Ca2TiTaO6 in I4/m by PBEsol -> V/N 12 Å³/atom